Simulation summary

crystal, system, method, remark, result
bare (100) face of TiN, "C atom (bonded to 3 H and N; one of 4 alike) of intact adsorbed Hf(NEtMe)4, coverage = 0.56/nm2", r2SCAN ΔSCF on r2SCAN+rVV10 geometries, not checked against measurements, "initial-state part of the C 1s shift (relative to C bonded to 3 H and N in gaseous Hf(NEtMe)4, a mean over 4 such atoms, after adding the adsorbate-free surface's work function) 0.32 eV"
hydroxylated α-Al2O3(0001) termination with 15.3 μ-OH/nm², "C atom (in C9H24HfN3; bonded to 3 H and C; one of 3 alike) of the adsorbed product of the step O-H* + Hf(NEtMe)4 → O-Hf(NEtMe)3* + HNEtMe, coverage = 0.73/nm2", r2SCAN ΔSCF on r2SCAN+rVV10 geometries, not checked against measurements; the product may have lower forms, initial-state part of the C 1s shift (relative to C bonded to 3 H and C in gaseous Hf(NEtMe)4) -0.50 eV